Cd3B2O6 (P-1)
functional: r²SCAN
K0: 110 GPa

SnSr4N4 (P-1)
functional: r²SCAN
K0: 74 GPa

NiThBN (P4/nmm)
functional: r²SCAN
K0: 203 GPa

SnMgCuAgTe4 (I-4)
functional: r²SCAN+rVV10
K0: 46 GPa

Rb2Bi3 (Immm)
functional: r²SCAN
K0: 23 GPa

Ga2CaSe4 (P-3m1)
functional: r²SCAN+rVV10
K0: 35 GPa

BaPbF6 (R-3m)
functional: r²SCAN
K0: 54 GPa

MgB2O4 (Pbcn)
functional: r²SCAN
K0: 72 GPa

CsCrV2O7 (P2/c)
functional: r²SCAN+rVV10
K0: 76 GPa

HfTe5 (Cmcm)
functional: r²SCAN
K0: 18 GPa

Ga2Pd3Ba (P6/mmm)
functional: r²SCAN
K0: 102 GPa

ZrHf2Sb (Cmcm)
functional: r²SCAN
K0: 113 GPa

V4C3 (Cmmm)
functional: r²SCAN
K0: 257 GPa

AgBa2Te4 (P-4m2)
functional: r²SCAN
K0: 37 GPa

AlZn2Zr2 (Cmmm)
functional: r²SCAN
K0: 114 GPa

TlPaO3 (Pm-3m)
functional: r²SCAN
K0: 147 GPa

TiMnMgS4 (Imma)
functional: r²SCAN
K0: 73 GPa

Y4Se3S2 (C2/m)
functional: PBEsol
K0: 60 GPa

CuBaSb2 (Cmcm)
functional: r²SCAN+rVV10
K0: 55 GPa

MgHgZn2Se4 (I-4)
functional: r²SCAN
K0: 57 GPa

ZnMg3O4 (P-43m)
functional: r²SCAN
K0: 131 GPa

perovskite VTmO3
functional: r²SCAN
K0: 207 GPa

Ga3ReN20O56 (P1)
functional: r²SCAN+rVV10
K0: 15 GPa

Cu2InAlTe4 (I-4)
functional: r²SCAN
K0: 52 GPa

HfZr2 (P6/mmm)
functional: r²SCAN
K0: 104 GPa

Ni (Fm-3m)
functional: r²SCAN
K0: 220 GPa
measured: bulk modulus = 177 GPa (298 K)

CaNiGa4 (Cmcm)
functional: LDA
K0: 85 GPa

ZnCd2Te2Se (Cc)
functional: r²SCAN+rVV10
K0: 49 GPa

Sc4SnTe3 (I4/mmm)
functional: r²SCAN+rVV10
K0: 68 GPa

AuLaO3 (Pbcm)
functional: PBEsol
K0: 114 GPa

VRu16Ba7O48 (P31m)
functional: r²SCAN
K0: 81 GPa

Ta3TiO6 (R-3)
functional: r²SCAN+rVV10
K0: 176 GPa